Calculated properties

* a-InGaZnO4 cooled at a rate of 270 × 10¹² K/s, O atom (neighbours Ga at 1.83 Å (which has 4 O), Zn at 2.07 Å (4 O), In at 2.19 Å (5 O), In at 2.40 Å (6 O)), defect-free cell from quench 2, reconstructed into a lower-energy geometry, 1 eV spectral smearing, energy scale anchored to the experimental peak of ZnO: r2SCAN with half a core hole (remark: not checked against measurements; a learned potential made the glass) O K-edge absorption cross section at the 1st of 3 peaks 1.09 Mb, X-ray absorption cross-section σ at the 2nd of 3 O K-edge peaks 1.01 Mb, peak absorption cross section σ_peak at the oxygen K edge (3rd peak out of 3) 1.00 Mb